Calculated properties

CaBiAsO6 (P312) (+0.5% biaxial strain in the (11-20) plane) was studied in r²SCAN, where its E_strain equals 0.340 meV/atom and its average of the two in-plane principal stresses (tension taken as positive) equals 0.828 GPa.

Within GGA-PBEsol, chalcopyrite CuGaSe2 (I-42d) (+1.6% uniaxial strain along [100], other dimensions held) is found to have an E_strain of 1.636 meV/atom and a σ_uniaxial (tensile > 0) of 1.512 GPa.

Within HSE06, the Mg-La-Cu compound MgLaCu₂ (Fm3̄m) (+1.2% biaxial strain parallel to (111)) (remark: doubtful) is found to have an E_strain of -0.154 meV/atom.

Cu3AgCl4 (I-42m) (-1.6% biaxial strain in the (001) plane) was studied in LDA, where its E_strain equals 0.774 meV/atom and its average of the two in-plane principal stresses (tension taken as positive) equals -0.381 GPa.

Within GGA-PBEsol, Zn₄SSe₂Te (I4̄2m) (ε_[001] = -1%, uniaxial) is found to have an E_strain of 0.342 meV/atom and a σ_uniaxial (tensile > 0) of -0.475 GPa.

Within r²SCAN, lanthanum indium oxide (LaInO₃) (P6₃/mmc) (ε_[112̄0] = -1%, uniaxial) is found to have an E_strain of 0.666 meV/atom and a σ_uniaxial (tensile > 0) of -1.364 GPa.

GeC (R3̄m) (-1.5% biaxial strain parallel to (0001)) was studied in SCAN+rVV10, where its E_strain equals 8.331 meV/atom and its average of the two in-plane principal stresses (tension taken as positive) equals -7.621 GPa.

Within r²SCAN, AlN (F-43m) (-3% biaxial strain in the (001) plane) is found to have an E_strain of 19.67 meV/atom and an average of the two in-plane principal stresses (tension taken as positive) of -10.34 GPa.

Within r²SCAN+D4, strontium copper oxide (SrCu₂O₂) (I4₁/amd) (+2% uniaxial deformation along [001], cell otherwise fixed) is found to have an E_strain of 3.669 meV/atom and a σ_uniaxial (tensile > 0) of 3.915 GPa.

Within PET-MAD-S 1.6+D3(BJ) (machine-learned potential), Mg2CdZn2S5 (I-4m2) (+3% biaxial strain in the (001) plane, other dimensions held) is found to have an E_strain of 16.24 meV/atom and an average of the two in-plane principal stresses (tension taken as positive) of 3.785 GPa.

Within GGA-PBEsol, RbScTe2 (R-3m) (-1% uniaxial strain along [1-100]) is found to have an E_strain of 0.452 meV/atom and a σ_uniaxial (tensile > 0) of -0.441 GPa.

Within AM05, delafossite CuInO₂ (ε_[112̄0] = -0.75%, uniaxial) is found to have an E_strain of 0.383 meV/atom and a σ_uniaxial (tensile > 0) of -1.001 GPa.

Within mBEEF, sodium lithium tantalum sulfide (NaLiTa₂S₄) (P3̄m1) (-1% biaxial strain parallel to (0001)) is found to have an E_strain of 2.612 meV/atom and an average of the two in-plane principal stresses (tension taken as positive) of -2.523 GPa.

Within r²SCAN, 2H delafossite AgAlO₂ (+0.75% biaxial strain parallel to (112̄0)) is found to have an E_strain of 1.671 meV/atom and an average of the two in-plane principal stresses (tension taken as positive) of 3.192 GPa.

AlInGa₂S₄Se₂ (P1) (+2.4% uniaxial deformation along [010], cell otherwise fixed) was studied in MACE-MPA-0 (machine-learned potential), where its E_strain equals 2.291 meV/atom and its σ_uniaxial (tensile > 0) equals 1.195 GPa.

Within LDA, Ag₃SO₄F (P4̄3m) (ε_[110] = -3%, uniaxial) is found to have an E_strain of 0.621 meV/atom and a σ_uniaxial (tensile > 0) of -0.645 GPa.

CdSiBi₂ (I4̄2d) (ε_[100] = +2%, uniaxial) was studied in GGA-PBEsol, where its E_strain equals 1.316 meV/atom and its σ_uniaxial (tensile > 0) equals 0.651 GPa.

Ga3Al3TeSe2S3 (P31m) (+2% biaxial strain in the (0001) plane) was studied in PET-OMat-S+D3(BJ) (machine-learned potential), where its E_strain equals 6.774 meV/atom and its average of the two in-plane principal stresses (tension taken as positive) equals 2.205 GPa.

chalcopyrite MgSiP2 (I-42d) (+2% uniaxial strain along [100]) was studied in MS-PBEl, where its E_strain equals 2.133 meV/atom and its σ_uniaxial (tensile > 0) equals 1.661 GPa.

tantalum niobium cobalt germanide (Ta₃NbCo₄Ge₄) (P4̄3m) (ε_[110] = +1%, uniaxial) was studied in r²SCAN+rVV10, where its E_strain equals 1.366 meV/atom and its σ_uniaxial (tensile > 0) equals 2.911 GPa.

Within BEEF-vdW, Hg3Zn2Te5 (I-4m2) (+1.2% uniaxial strain along [001]) is found to have an E_strain of 0.371 meV/atom and a σ_uniaxial (tensile > 0) of 0.295 GPa.

manganese iron silicide (MnFe₂Si) (Fm3̄m) (-1.6% biaxial strain parallel to (110)) was studied in PET-OMat-S (machine-learned potential), where its E_strain equals 9.599 meV/atom and its average of the two in-plane principal stresses (tension taken as positive) equals -9.022 GPa.

Within SCAN+rVV10, half-Heusler ScPtSb (F4̄3m) (-1% biaxial strain parallel to (110)) is found to have an E_strain of 3.622 meV/atom and an average of the two in-plane principal stresses (tension taken as positive) of -2.546 GPa.

cubic InP (F4̄3m) (+2% biaxial strain parallel to (110)) was studied in GGA-PBEsol, where its E_strain equals 8.012 meV/atom and its average of the two in-plane principal stresses (tension taken as positive) equals 2.503 GPa.

kesterite Ag₂ZnSnTe₄ (+0.75% biaxial strain parallel to (001)) was studied in SOGGA, where its E_strain equals 0.475 meV/atom and its average of the two in-plane principal stresses (tension taken as positive) equals 0.342 GPa.

Within PET-OMat-S (machine-learned potential), Ga₃P₂As (I4̄m2) ((001) biaxial strain, ε_∥ = -3%, ε_⊥ = 0) is found to have an E_strain of 21.25 meV/atom and an average of the two in-plane principal stresses (tension taken as positive) of -5.531 GPa.

Within LDA, TaNbSi₂C₄ (P3m1) ((101̄0) biaxial strain, ε_∥ = -4.5%, ε_⊥ = 0) is found to have an E_strain of 86.25 meV/atom and an average of the two in-plane principal stresses (tension taken as positive) of -28.10 GPa.

Within MS2, AlBAs₂ (P4̄m2) (ε_[001] = -0.8%, uniaxial) is found to have an E_strain of 0.595 meV/atom and a σ_uniaxial (tensile > 0) of -1.306 GPa.

L10 TiAl (+2.4% shear deformation between [001] and [110]) was studied in EAM (force field), where its E_strain equals 2.775 meV/atom and its shearing stress equals 2.215 GPa.

Within BEEF-vdW, KB3S5 (P1) (+2.4% uniaxial strain along [010]) is found to have an E_strain of 4.357 meV/atom and a σ_uniaxial (tensile > 0) of 2.748 GPa.

Within r²SCAN+D3(BJ), 2H-SnS₂ (P3̄m1) (ε_[11̄00] = -2%, uniaxial) is found to have an E_strain of 3.746 meV/atom and a σ_uniaxial (tensile > 0) of -2.584 GPa.

Ba₂SrH₃O₃Br₃ (R3) (ε_[112̄0] = +1%, uniaxial) was studied in optB88-vdW, where its E_strain equals 0.243 meV/atom and its σ_uniaxial (tensile > 0) equals 0.359 GPa.